| crystal | symmetry | case | theory | remark | result |
|---|---|---|---|---|---|
| La5Y3Bi4As2Te2 | Cm | - | GGA-PBEsol | - | density of electronic states g(E) within roughly 0.4 eV on either side of the Fermi level 0.351 states/eV per atom; formation energy referenced to the P2/m phases of La4Bi2AsTe and Y4Bi2AsTe 19.37 meV/atom |
| Ag1 Ca2 In8 | P4/mmm, #123 | substitutional Zn impurity at the In site (Zn_In) (site 2 of 3), 1-in-32 replacement | HSE | - | density of electronic states g(E) within roughly 0.4 eV on either side of the Fermi level 0.373 states/eV per atom |
| In3 Pd2 | P-3m1, #164 | substitutional Tl impurity at the In site (Tl_In) (11-fold site), 1-in-27 replacement | LDA | - | density of electronic states g(E) within roughly 0.4 eV on either side of the Fermi level 0.283 states/eV per atom |
| B2 cobalt aluminide | - | substitutional Zr impurity at the Al site (Zr_Al), 1-in-16 replacement | SOGGA11 | - | density of electronic states g(E) within roughly 0.4 eV on either side of the Fermi level 0.606 states/eV per atom |
| Mn1 P1 Pd1 | P-62m, #189 | neutral interstitial H (H_i), 27-atom simulation cell | GGA-PBEsol | - | density of electronic states g(E) within roughly 0.4 eV on either side of the Fermi level 0.594 states/eV per atom; spin polarization ratio near the Fermi energy -45.19 %; total spin moment ms of the cell 17.31 μB; maximum local spin moment 2.075 μB |
| Ba3RuCu2O9 | P-3m1 | - | r²SCAN | - | density of electronic states g(E) within roughly 0.4 eV on either side of the Fermi level 0.408 states/eV per atom; spin polarization ratio near the Fermi energy 57.29 %; maximum local spin moment 0.912 μB |
| Co3 Fe1 Ga4 | P4/mmm, #123 | - | r2SCAN+rVV10 | doubtful | density of electronic states g(E) within roughly 0.4 eV on either side of the Fermi level 0.475 states/eV per atom; spin polarization ratio near the Fermi energy -13.29 %; maximum local spin moment 2.619 μB |
| Au1 Ga1 Sr1 Zn2 | I4mm, #107 | - | TM | - | density of electronic states g(E) within roughly 0.4 eV on either side of the Fermi level 0.465 states/eV per atom |
| Ge3 Sn1 | R3m, #160 | neutral Ge-on-Sn antisite defect (Ge_Sn) (site 1 of 2), 32-atom simulation cell | LDA | - | density of electronic states g(E) within roughly 0.4 eV on either side of the Fermi level 0.079 states/eV per atom |
| Cr1 Pd1 Rh6 | P4/mmm, #123 | - | r²SCAN | doubtful | density of electronic states g(E) within roughly 0.4 eV on either side of the Fermi level 1.092 states/eV per atom; spin polarization ratio near the Fermi energy 21.01 %; maximum local spin moment 2.766 μB |
| Y2SiS | I41/amd | Cl substituting for S, 10% Cl | SOGGA11 | - | density of electronic states g(E) within roughly 0.4 eV on either side of the Fermi level 0.212 states/eV per atom |
| inverse Heusler Fe2NiGa | - | neutral Ga-on-Ni antisite defect (Ga_Ni), 32-atom simulation cell | LDA | - | density of electronic states g(E) within roughly 0.4 eV on either side of the Fermi level 0.758 states/eV per atom; spin polarization ratio near the Fermi energy -30.73 %; total spin moment ms of the cell 36.71 μB; maximum local spin moment 2.518 μB |
| Sb3AsTe3 | C2/m | neutral As vacancy, 42-atom cell | rVV10 | - | density of electronic states g(E) within roughly 0.4 eV on either side of the Fermi level 0.284 states/eV per atom |
| La2PtPdP2 | P-6m2 | Se substituting for P (next to 3 Pd), 1 in 8 | HSE | - | density of electronic states g(E) within roughly 0.4 eV on either side of the Fermi level 0.353 states/eV per atom |
| Mg1 Sn1 Zn1 | Cmc2_1, #36 | substitutional Cd impurity at the Zn site (Cd_Zn), 1-in-8 replacement | HISS | - | density of electronic states g(E) within roughly 0.4 eV on either side of the Fermi level 0.181 states/eV per atom |
| Nb1 V1 W2 | F-43m, #216 | substitutional Fe impurity at the W site (Fe_W) (next to 4 V and 4 W), 25% Fe substitution | HSE | - | density of electronic states g(E) within roughly 0.4 eV on either side of the Fermi level 0.464 states/eV per atom |